* CeU₂O₆ (Immm): r2SCAN+U DOS at E_F 0.24 per eV per atom
* MgZrSn (P4/nmm): r2SCAN plasma frequency ω_p 3.24 eV, root mean square (RMS) electron velocity on the Fermi surface 4.66 ×10⁵ m/s, λ × ρ_0 23.1 ×10⁻¹⁶ Ω m², lowest Drude plasma frequency 2.58 eV, ħω_p (max) 4.27 eV, resistivity–mean free path product along the best axis 15.3 ×10⁻¹⁶ Ω m²
* Y₂Ag₂Au (I4/mmm): r2SCAN interband ε_2 at 0.5 eV 30, interband ε_2 at 0.75 eV 47, interband ε_2 at 1 eV 16, interband ε_2 at 1.25 eV 14, interband ε_2 at 1.5 eV 15, interband ε_2 at 2 eV 14
* NbHS₂ (R3m): r2SCAN+rVV10 calculated minimum direct band gap 2.34 eV